Simulation summary

[HSE06 on r²SCAN geometries] CdS (cadmium sulphide) [F-43m], (111) intrinsic stacking fault, repeat distance 47 Å (remark: a shift away from the gap comes only from the repetition): computed decrease in band gap = -0.003 eV, valence band maximum relative to that of the perfect crystal = 0.006 eV, CBM shift relative to the perfect crystal = 0.010 eV